We ran RPBE//r2SCAN+rVV10 on the reaction Si3H8(g) + H* → SiH3* + Si2H6(g) (exchange with a surface group; the molecule's Si atom gives one of its own H atoms to the leaving group, and takes the surface's) at a surface Si atom on hydrogen-passivated silicon (001) surface with 2×1 periodicity (lateral cell area of 2.36 nm²) (remark: not checked against measurements) and found that its activation energy from the adsorbed state is 1.57 eV, its ETS − E(separated reactants) is 2.01 eV, its reverse reaction barrier relative to the adsorbed product state is 1.83 eV and its max(Ej − Ei) over all states i and later states j of the reaction path, including the desorbed state is 2.01 eV.
We ran r2SCAN+rVV10 on the etch step (*O)2SiF2 + HF(g) → (*O)SiF3 + *OH (HF breaking the Si-O back bond) on α-quartz SiO2(0001) with 9.7 F per nm² (1.44 nm² cell) (remark: this method missed its lab check on barriers) and found that its activation energy from the adsorbed state is 1.15 eV, its energy of the transition state with respect to the infinitely separated reactants is 0.83 eV and its back-reaction barrier is 0.94 eV.
We ran HSE06-D3(BJ)//r2SCAN+rVV10 on the reaction AsH3(g) → AsH2* + H* (dissociative adsorption) at two neighbouring rebonded atoms at a step's foot (bare Ge and bare Ge) on 2×1-reconstructed Si(001) with rebonded SB steps, otherwise H-terminated (lateral cell area of 4.73 nm²) (remark: r2SCAN+rVV10 missed its lab check on barriers) and found that its activation energy from the adsorbed state is 0.13 eV, its ETS − E(separated reactants) is -0.81 eV and its reverse barrier height Eb,rev is 1.52 eV.